an O-vacancy defect near the SiO₂/Si(001) interface, structure 2 (2.5 Å into the amorphous SiO2 from interface 1, at a site bonded to 2 Si) was studied in HSE06 (remark: one site in one model), where its net spin moment (charge state +2) equals 0.00 μB and its shortest distance across the vacancy, Si-Si (charge state +2) equals 5.30 Å. defect complex of an oxygen vacancy and an added nitrogen atom near the a-SiO₂/a-InGaZnO₄ heterointerface (model 2) (5.7 Å into the amorphous SiO2 from interface 1) was studied in HSE06 (remark: one site in one model), where its net spin moment (charge state 0) equals 1 μB, its length of the N atom's shortest bond, to Si (charge state 0) equals 1.695 Å, its intrinsic atomic orbital (IAO) charge of the N atom (charge state 0) equals -0.81 e and its largest Hirshfeld spin of one atom, on N (charge state 0) equals 0.74 μB. interstitial H near the interface of nitrided SiO2 on 4H-SiC(11-20) (1.5 Å into the amorphous SiO2 from interface 2, bonded to 1 N at charge +1, bonded to 1 Si at charge -1) was studied in HSE06 (remark: one site in one model; its depth differs with its charge), where its net spin moment (charge state +1) equals 0.00 μB, its length of the H atom's shortest bond, to N (charge state +1) equals 1.026 Å and its intrinsic atomic orbital (IAO) charge of the H atom (charge state +1) equals 0.34 e. Within HSE06, free-standing 2H-MoTe₂ monolayer with In at the Mo site (remark: the spin is unsure; such sites, shapes and spins missed their lab check) is found to have a net spin moment (charge +1) of 4 μB and a net spin moment (charge 0) of 3 μB.